Simulation summary

KTe [P6₃/mmc, no. 194], (112̄0) surface plane, 13.9 Å slab; GGA-PBEsol; surface formation energy: 0.25 J/m2
Co3Si [I4/mcm], (101) surface, 4.0 Å film; LDA; magnetic moment: 0.93 Bohr magnetons per atom
MgIr2In [Fm-3m], (110) surface, 11.1 Å film; GGA-PBEsol; E_vac − EF: 4.66 eV
ordered In₀.₂₅Al₀.₇₅P [R3m, no. 160], neutral point defect Vac_Al (site 1 of 3), 32 atoms per supercell; r²SCAN (remark: doubtful: the moment doesn't fit the electron count, so bands are partly filled on this k-mesh); M_tot per cell: 1.455 Bohr magnetons; maximum spin magnetic moment on a single atom: 0.285 Bohr magnetons
ordered ZnS₀.₇₅Se₀.₂₅ [R3m, no. 160], point defect Hg_Zn (site 3 of 4), on 1 of 16 sublattice sites; r²SCAN; ΔE_sub: 1.66 eV
Hf2S [P63/mmc], (11-20) surface, 10.0 Å film; BEEF-vdW; E_vac − EF: 3.65 eV
Sn₅PbTe₆ [C2/m, no. 12], (010) surface plane, 13.4 Å slab; SCAN; valence band maximum below the vacuum level: 4.61 eV
Ir2Si [Pnma]; HSE06; average volume per atom: 13.3 A^3/atom
Sn₄In₄AuAg₃ [P4̄3m, no. 215]; r²SCAN; alloy formation enthalpy from the F4̄3m parent compounds AgInSn and AuInSn: 2.095 meV per atom
Tl2GeF6 [Fm-3m], Cl substituting for F, 1 in 24; LDA (remark: doubtful: it includes the strain energy of another functional's geometry); ΔE_sub: 2.08 eV
Fe₂CaSi₂ [I4/mmm, no. 139], neutral point defect Vac_Si, 25 atoms per supercell; HSEsol; density of states N(E) averaged over approximately EF ± 0.4 eV: 0.368 states/eV per atom; spin polarization around the Fermi energy: -4.00 %; M_tot per cell: 25.33 Bohr magnetons; maximum spin magnetic moment on a single atom: 2.922 Bohr magnetons
Zn₂Hg₄Se₃Te₃ [Pm, no. 6], point defect Sb_Te (next to 4 Hg), on 1 of 6 sublattice sites; mBEEF (remark: doubtful: the moment doesn't fit the electron count, so bands are partly filled on this k-mesh); calculated E_gap (HOMO-LUMO): 0.000 eV